Computed values

formula; symmetry; system; method; remark; net spin moment of the cell [μB]; largest spin moment on one atom [μB]
ordered Ge₀.₅Si₂.₅N₄; Pm; neutral vacant nitrogen site (Va_N) (site 8 of 8), 28-atom supercell; DFT-PBE; doubtful; 0.458; 0.044
Al1 I4 Na1; Pnma; magnesium substitutional on sodium (Mg_Na), site fraction 1/4; DFT (r2SCAN); -; 1.001; 0.199
C2 Na2 Pd1; P3̄m1; boron substitutional on carbon (B_C), site fraction 1/12; DFT (r2SCAN); doubtful; 1; 0.270
ordered inverse spinel Zn₂TiO₄; -; gallium substitutional on zinc (Ga_Zn) (4-fold site), site fraction 1/8; PBEsol+U; doubtful; 0.018; 0.008
alpha-Si₃N₄; -; bismuth substitutional on silicon (Bi_Si) (site 2 of 2), site fraction 1/12; DFT-PBE; doubtful; 0.500; 0.078
Sc3Al2N5; R-3m; neutral Sc vacancy (site 2 of 2), 40-atom cell; DFT-PBE; doubtful: the moment doesn't fit the electron count, so bands are partly filled on this k-mesh; 1.15; 0.180
Cd2SnO4; Fd-3m; neutral Cd vacancy, 28-atom cell; DFT-PBE; -; 2; 0.214
Cd2 Mn3 O8; P6₃mc; fluorine substitutional on oxygen (F_O) (next to 3 Mn), site fraction 1/16; DFT-PBE; -; 19; 3.045